DFT results

* Hg4SSe2Te (space group I-42m, #121): r²SCAN calculated band-gap energy 0.0 eV